UMg2Rh5 in I4/mmm, face: (1 1 4); r²SCAN; γ_(114) for the most stable termination: 1.68 J m-2